Hf3MnN in Cmcm, neutral Mn vacancy, 30-atom cell by r²SCAN+rVV10 -> electronic DOS in a window of about ±0.4 eV centered on the Fermi energy 0.749 states/eV per atom
Sc3Y3MgSe8 in R-3m, no. 166, neutral yttrium monovacancy, 30 atoms per supercell by HSE06 -> electronic DOS in a window of about ±0.4 eV centered on the Fermi energy 0.227 states/eV per atom
In3Ni3Mg2 in P63/mcm, no. 193 by mBEEF -> electronic DOS in a window of about ±0.4 eV centered on the Fermi energy 0.367 states/eV per atom
ordered Sc2S0.5Se2.5 in C2/m, no. 12 by HSE12s (remark: doubtful: the average over energy may be far from the value at the Fermi level itself, and can even change the other way) -> electronic DOS in a window of about ±0.4 eV centered on the Fermi energy 0.024 states/eV per atom
AlAu14Mg in P4/mmm, no. 123, neutral magnesium-on-gold antisite defect (site 4 of 5), 32 atoms per supercell by HSE06 -> electronic DOS in a window of about ±0.4 eV centered on the Fermi energy 0.252 states/eV per atom
Ti5Se4 in I4/m, no. 87, hafnium at the titanium position (7-fold site), 1 in every 15 substituted by OFR2 -> electronic DOS in a window of about ±0.4 eV centered on the Fermi energy 0.770 states/eV per atom
Sn2GaPd9 in P4/mmm, no. 123, zinc at the palladium position (site 4 of 4), x_Zn = 5.56% by optPBE-vdW -> electronic DOS in a window of about ±0.4 eV centered on the Fermi energy 0.338 states/eV per atom
Nb4TaZrN6 in P3m1, no. 156 by r²SCAN+SOC -> electronic DOS in a window of about ±0.4 eV centered on the Fermi energy 0.236 states/eV per atom
Pb3CdZr5 in P63/mcm, no. 193, neutral cadmium-on-lead antisite defect, 36 atoms per supercell by OFR2 -> electronic DOS in a window of about ±0.4 eV centered on the Fermi energy 0.843 states/eV per atom
Ti2PSb in P63/mmc by MVS -> electronic DOS in a window of about ±0.4 eV centered on the Fermi energy 0.430 states/eV per atom
Ni2Mg in Fd-3m, no. 227, silver at the nickel position, 1 in every 16 substituted by HSEsol -> electronic DOS in a window of about ±0.4 eV centered on the Fermi energy 0.599 states/eV per atom
GaZn3Ag12 in P4/mmm, no. 123, neutral silver monovacancy (site 1 of 5), 32 atoms per supercell by HSE06 -> electronic DOS in a window of about ±0.4 eV centered on the Fermi energy 0.241 states/eV per atom